DFT results

reaction IrCp(CO)2* → Ir(CO)2* + (Cp)* on Al/Ir-terminated IrAl(110) | harmonic transition-state theory on r2SCAN+rVV10//rev-vdW-DF2 (remark: the same calculation in rev-vdW-DF2 missed its lab check on barriers; DFT didn't follow the whole path) | log10 of the forward rate constant in s⁻¹ at 200 °C: 7.5 | log10 of the forward rate constant in s⁻¹ at 300 °C: 8.5 | log10 of the forward rate constant in s⁻¹ at 400 °C: 9.2 | log10 of the reverse reaction rate per site in s⁻¹ at unit coverages and 300 °C: 6.8 | log10 γ at 300 °C, γ = reaction probability per gas-surface collision: 0.0
bare Ru(0001) surface, surface Ru atom (bonded to 9 Ru, and to Ga of the adsorbate; level with the adsorbate-free surface's top heavy atom; one of 3 alike) beside the adsorbed product of the step GaMe3 → GaMe2* + Me*, surface coverage 0.99 nm⁻² | RPBE ΔSCF on r2SCAN+rVV10 geometries (remark: its lab check passed, but had no case like this; the product may have lower forms) | Ru 3d5/2 core-level binding energy (CLBE, Fermi-level reference, aligned to one measured peak): 279.66 eV | Ru 3d5/2 CLS relative to the substrate component: -0.33 eV